crystal & symmetry & functional & result \\
\hline
CsLiHgS2 & #67 & r²SCAN+rVV10 & quadrupole coupling size (Li) 0.058 MHz; highest NQR line (Li) 0.029 MHz; field gradient Vzz (S) 15.1 ×10²¹ V/m²; field gradient's asymmetry (S) 0.01; quadrupole coupling size (S) 25.3 MHz; highest NQR line (S) 12.6 MHz \\
CeThTiN4 & #63 & r2SCAN & quadrupole coupling size (Ti) 52.5 MHz; highest NQR line (Ti) 11.3 MHz \\